First-principles data

| formula | symmetry | system | experiment | method | remark | result |
|---|---|---|---|---|---|---|
| HfZr2N3 | I4/mmm, #139 | - | - | DFT (PBEsol) | without LO-TO splitting | maximum zone-center phonon frequency (no LO-TO splitting) 518 1/cm |
| wurtzite AlAs | P63mc | (10-10) surface, 13.9 Å film | AlAs (F-43m): ionisation energy 6 eV | WC | - | E_vac − E_VBM 5.35 eV |
| 3R-WS2 | R3m | sheet, 5 layers | - | PBE+D3(BJ) | - | average nearest-neighbor distance ⟨dNN⟩ 2.408 Å; height difference Δz between the highest and lowest atoms 27.37 Å; average interlayer spacing 6.054 Å |
| Pd2AgSn2 | P3m1 | neutral Sn-on-Pd antisite (next to 3 Ag, 3 Pd and 5 Sn), 30-atom cell, from the pure elements | - | rSCAN | doubtful: it includes the strain energy of another functional's geometry | defect formation energy 2.85 eV |
| ordered Ge0.5Si0.5O2 | Cmmm, #65 | - | - | DFT (PBE) | - | V/N 8.9 Å³ per atom |
| BiSbTe3 | R3m, #160 | free-standing 2D crystal, 1-layer slab | - | PBE+rVV10L | - | hole effective mass (harmonic mean over directions) 0.381 m_e |
| YSc2InN4 | I-4m2, #119 | Ti atom occupying a Sc lattice site (TiSc) (site 2 of 2), 25% Ti-doped | - | DFT (PBEsol) | doubtful | total spin magnetic moment of the cell 0.152 μB; largest atomic spin magnetic moment 0.053 μB |
| Hf3SSe5 | P3m1 | As substituting for Se (site 1 of 5), 1 in 20 | - | r2SCAN+D3(BJ) | doubtful: the moment doesn't fit the electron count, so bands are partly filled on this k-mesh | total spin magnetic moment of the cell 0.551 μB; largest atomic spin magnetic moment 0.097 μB |
| ZrTa5C6 | P-3m1 | - | - | PET-OMat-S (machine-learned potential) | - | polycrystalline shear modulus in the Voigt-Reuss-Hill approximation 182.9 GPa; isotropic Young's modulus in the Voigt–Reuss–Hill (VRH) scheme 453.9 GPa; elastic stiffness constant C11 525.1 GPa; elastic stiffness constant C12 161.5 GPa; elastic stiffness constant C13 191.5 GPa; elastic stiffness constant C33 487.5 GPa |
| PdAu | R-3m, #166 | +1% in-plane biaxial strain, (0001)-oriented (pseudocubic {111}) | - | DFT (PBE) | doubtful | density of states within about 0.4 eV of the Fermi energy 0.678 states/eV per atom |
| SbAlSe3 | P3m1, #156 | neutral vacancy on the Se sublattice (VSe) (next to 3 Sb), supercell of 35 atoms | - | HSE06@PBE | - | calculated largest spacing between adjacent energy levels near the Fermi level 0.670 eV; calculated energy gap between occupied and unoccupied states 0.670 eV |
| (11-20) Ba2Li2CS surface | P-6m2, #187 | 8.3 Å slab | - | DFT (r2SCAN) | - | surface energy σ 0.46 J/m² |